Simulation summary

rhombohedral F6GaSc (R-3) by PBE → formation energy per atom -3.3 eV/atom
Ba2TiNbO6 (P4/mmm), neutral Ba vacancy, 30-atom cell, from the pure elements by PBE → E_form 3.5 eV
ScAlO3 (R3c) by revPBE → hole effective mass (harmonic mean over directions) 1.101 m_0
orthorhombic Te5Zr (Cmcm), 2D sheet, 2 layers by r2SCAN+D3(BJ) → nearest-neighbor distance averaged over all atoms 2.885 angstrom, distance between the outermost atomic planes 12.84 angstrom, mean interlayer distance 7.422 angstrom
C14 Os2Y by PBEsol → density of states within about 0.4 eV of the Fermi energy 0.931 states/eV per atom
antifluorite Li2Se (Fm-3m), (111) face, 17.4 Å film by r2SCAN+SOC → VBM depth below vacuum 4.6 eV
orthorhombic Ca2F6Mg2O (Pmmn) by mBJ → calculated band-gap energy 8.1 eV
cubic BAs (F-43m), (110) surface, 8.5 Å film by PBE → calculated E_g (direct) 1.385 eV; vs observed: bulk BAs (F-43m): smallest direct gap = 4.12 eV (298 K, ellipsometry)
Ti3VCN (Imm2), (100) surface, 4.1 Å film by PBE → surface energy per unit area 2.0 J/m2
hexagonal AlC2InTi4 (P-6m2), neutral indium interstitial (In_i), 32-atom cell, from the pure elements by RPBE (remark: doubtful: it includes the strain energy of another functional's geometry) → E_form 2.4 eV
β-N4Sn3, (0001) face, 8.6 Å film by PBEsol → conduction band minimum below the vacuum level 5.7 eV
monoclinic AlAs2GaIn2N2 (P2) by PBE → energy of mixing ΔE_mix (reference states: In3GaN2As2 and Al3GaN2As2, both in space group Cmm2) 3.559 meV atom⁻¹
monoclinic Pb3Se2Te (P21/m) by PBEsol → lattice parameter a 7.602 angstrom, lattice constant b 4.395 angstrom, lattice parameter c 10.77 angstrom, crystal density 8.372 g/cm3, nearest-neighbor distance averaged over all atoms 3.083 angstrom, interaxial angle β in the conventional cell 90.04 degrees
MgSn2O3 (P21/m), (010) surface, 6.0 Å film by LDA → VBM depth below vacuum 4.9 eV
NaLuS2 (R-3m), (11-20) surface, 7.7 Å film by SevenNet-0 (machine-learned potential) → surface energy per unit area 0.8 J/m2
monoclinic Al5GaN6 (Cm), neutral aluminum vacancy (V_Al) (site 5 of 5), 36-atom cell, from the pure elements by SevenNet-l3i5+D3(BJ) (machine-learned potential) → E_form 9.9 eV